First-principles data

Within DFT (PBEsol), CrMnO4 (P21/m) (+1.6% [001] uniaxial strain, lateral dimensions fixed) is found to have a magnetic moment of 0.8 μB per atom. As measured, unstrained Mn0.5Cr0.5O2 (alloy, orthorhombically distorted rutile, CaCl2 type, Pnnm) has a saturation moment per atom of 0.107 μB.
Within GW (G₀W₀@PBE), cubic perovskite NaTaO3 (-1.5% uniaxial strain parallel to [001]) is found to have a calculated energy band gap of 3.4 eV. Experiment gives NaTaO3 (perovskite) a band gap of 4.0 eV (undoped photocatalyst).